- Mg$_{5}$Se$_{4}$S (Immm): r2SCAN+rVV10 E$_{f}$ -1.51 eV per atom
- Ga$_{3}$SiCN$_{3}$ (P3m1): r2SCAN E$_{f}$ -0.57 eV per atom
- Ca3AuN (Pm-3m): r2SCAN E$_{f}$ -0.84 eV per atom
- LiSrRhF$_{6}$ (P312): r2SCAN E$_{f}$ -2.94 eV per atom
- KLiBeH4 (Pnma): r2SCAN E$_{f}$ -0.35 eV per atom
- MgSn(BO3)2 (R-3): r2SCAN E$_{f}$ -2.52 eV per atom
- ScHf$_{3}$N$_{4}$ (R$\bar{3}$m): r2SCAN E$_{f}$ -2.00 eV per atom
- Ta$_{3}$Se$_{2}$ (I4/mmm): r2SCAN+rVV10 E$_{f}$ -0.59 eV per atom